DFT results

Formula  Case  Method  Remark  EB(Ti 2p3/2) (adsorbate-free surface E_vac = 0, calibrated to one experimental line) [eV]
surface-hydroxylated anatase TiO2(001) (4.7 OH_t/nm²)  surface Ti atom (bonded to 5 O, and to Cl of the adsorbate; 1.6 Å below the adsorbate-free surface's top heavy atom; one of 2 alike) beside intact adsorbed Si(nPr)Cl3, surface concentration Γ = 0.78 nm⁻²  HSE06 ΔSCF on r2SCAN+rVV10 geometries  its lab check passed, but had no case like this; the real surface's full reconstruction is left out; its calibration, in a metal, may not carry over; less sure for a transition metal in a compound  463.73